formula	space group	case	theory	remark	result
gaseous CHFBr	-	name: bromofluoromethyl radical	binary-encounter-Bethe (BEB) theory on Hartree-Fock orbitals with an ωB97M-V threshold	this method missed its lab check	maximum total EI cross section 6.71 Å²
gas-phase conversion of HfH3(CH3O) to HfH4 via protonolysis by H2 with release of CH3OH	-	-	ωB97X-D3(BJ)	-	ΔS of reaction at 1 bar and 298 K 19.1 J/(mol K); change in zero-point energy on reaction 13.0 kJ/mol
rutile SnO2	P42/mnm	interstitial O, net spin 1 μB at charge +1 and 0 μB at charge 0	r2SCAN meta-GGA	one charge would lose its carrier to a band; such values missed their lab check	effective phonon energy ħΩ in charge state +1, along the +1/0 configuration coordinate 20 meV; Franck–Condon shift dFC in charge state 0, from the geometry of charge state +1 1.47 eV; dimensionless Huang–Rhys coupling constant S for the defect relaxing in charge state 0 from its charge +1 geometry 48; effective phonon energy ħΩ in charge state 0, along the +1/0 configuration coordinate 27 meV
In-Zn-O in the amorphous phase (In:Zn at. ratio 1:5)	-	O atom (bonded to 2 In and 2 Zn; 2.83 Å from the defect) at an O vacancy holding one H (charge +1; as H on metal; the missing O was bonded to 1 In and 3 Zn; nearest metals Zn at 2.1 Å, Zn at 2.2 Å, Zn at 2.4 Å, In at 2.4 Å and Zn at 3.1 Å)	HSE06 on r²SCAN geometries	such values missed their lab check; a learned potential made the glass	nuclear quadrupole coupling constant C_Q of ¹⁷O 1.67 MHz
m-ZrO2	-	Hf-on-Zr substitution complexed with a Ge-on-Zr substitution (Hf_Zr–Ge_Zr), charge +1, spin 1/2, about C1 symmetry, nucleus: O with 1 Hf at 2.13 Å and 2 Zr at 2.21 to 2.22 Å, with the most spin	DD-PBE0 on HSE06 geometries	-	¹⁷O A_iso -45.3 MHz; A_dip(¹⁷O) (A∥ = A_iso + 2A_dip) -115 MHz; nuclear quadrupole coupling constant of ¹⁷O -12.2 MHz; ∫(ρ↑ − ρ↓) dV over the atom's Voronoi cell 0.741 electrons
Q³ α-cristobalite SiO2(101) surface (4.9 SiOH nm⁻²)	-	band of the O-H stretch of hydrogen-bonded OH bonded to Si (one mode per cell) at the reacting site after the step O-HfI3* + NH3 → O-HfI2(NH2)* + HI (earlier: HfI4 binds at O-H and loses I as HI), 1.6 nm² supercell	r²SCAN+rVV10	not checked against measurements; the product may have lower forms	IR intensity per cell with the field normal to the surface 310 km/mol
[In(H2O)6]³⁺(aq) + C6H18N4(aq) ⇌ [In(C6H18N4)(H2O)2]³⁺(aq) + 4 H2O	-	ligand, in any protonation state: triethylenetetramine	ωB97M-V/SMD//B3LYP-D4 with 12 explicit outer waters	this method missed its lab check; the method's mean absolute error on like measurements is 2.5 log units	log K for binding at 25 °C 21.7; ΔG°_rxn(25 °C) -124.0 kJ/mol
luzonite AlGa3As4	P-43m, #215	Sn-on-Ga substitution (Sn_Ga), ordered phase of the alloy	HSE06 hybrid DFT	this method missed its lab check	most positive thermodynamically stable charge state 1 e; lowest thermodynamically stable charge state 0.00 e
ZnEt2 adsorbed on GaN(10-10), with one OH on each top Ga and one H on each top N	-	coverage 1.01 × 10¹⁴ cm⁻², molecular state	r²SCAN+rVV10	-	surface deformation energy 0.38 eV; adsorbate strain energy (distortion/interaction analysis) 0.26 eV; ΔE_int of the deformed adsorbate and slab -1.65 eV; dispersion component of the adsorption energy from the nonlocal correlation functional -0.45 eV
Ga-Zn-O in the amorphous phase (Ga:Zn at. ratio 1:5)	-	O atom (bonded to 3 Zn; to 1 Ga and 3 Zn without the defect; 2.12 Å from the defect) at interstitial H (charge -1; as a hydroxyl; nearest metals Ga at 2.4 Å, Zn at 2.4 Å, Zn at 2.8 Å, Zn at 3.0 Å and Zn at 3.1 Å)	HSE06 on r²SCAN geometries	such values missed their lab check; a learned potential made the glass; metals trap two of the electrons, and in HSE06 such forms are almost never as stable as charge +1; includes a lasting rearrangement of the glass; the sign means little, as η is near 1	nuclear quadrupole coupling constant C_Q of ¹⁷O -2.01 MHz
TiCl3 adsorbed on Ti5Si3(0001) exposing both Si and Ti atoms	-	-	RPBE//rev-vdW-DF2	the same calculation in rev-vdW-DF2 missed its lab check on binding energies; the program warned about an electronic state	Gibbs adsorption energy within the harmonic approximation at 200 °C and 10 Pa -1.53 eV; Gibbs adsorption energy within the harmonic approximation at 300 °C and 10 Pa -1.25 eV; Gibbs adsorption energy within the harmonic approximation at 400 °C and 10 Pa -0.98 eV
Si(100)-(2×1):H with one H bonded to each Si of every dimer	-	band of the Si-H stretch of SiH bonded to three Si (one mode per cell) at the reacting site before the step Si-H* + B2H6 → Si-B2H5* + H2, 1.2 nm² supercell	r²SCAN+rVV10	-	bond length averaged over the stretching bonds 1.493 Å; longitudinal interatomic force constant (Cartesian IFC) of the bond 16.1 eV/Å²
an O vacancy near the interface of amorphous Al2O3 on SnO(001)	-	1.7 Å into the amorphous Al2O3 from interface 1, total charge +1, reaction: H in the O vacancy → the vacancy + H on a nearby anion	r²SCAN+rVV10 + harmonic transition-state theory	one path at one site in one model; only H's modes are counted; no tunnelling; not checked against measurements	hydrogen-to-deuterium isotope effect on the forward reaction rate at 125 °C 1.8; hydrogen-to-deuterium isotope effect on the forward reaction rate at 400 °C 1.6
sinoite (Si2N2O)	-	interstitial Au (Au_i) diffusion, path: the lowest for long-range travel along one line, charge -1	DFT (PBEsol)	a rival form or path lies close; not checked against measurements	ΔVm (> 0 if the migration barrier rises under compression) 2.6 Å³; slope of migration energy vs. tensile biaxial strain in the (001) plane -63 meV/%; strain derivative of the migration barrier for uniaxial stress along [100] (tensile strain positive) -24 meV/%
bare RuO2 film surface, (110) orientation	-	reaction ZnEt2 → ZnEt* + Et* (dissociative adsorption), surface cell area 1.18 nm²	r²SCAN+rVV10	r2SCAN+rVV10's magnetism here may be an artefact	zero-point correction to Ea from the adsorbed state -0.01 eV; ΔE_ZPE of the TS with respect to the separated reactants 0.01 eV; zero-point energy correction to the adsorption energy before reaction 0.02 eV; change in zero-point energy from the separated reactants to the product 0.02 eV
S diffusion along the Σ27 (115)[1-10] symmetric tilt grain boundary in fcc Cu	-	-	r2SCAN meta-GGA	this method missed its lab check	energy change on segregation from the lowest-energy site in bulk Cu (negative if energetically favourable) -0.34 eV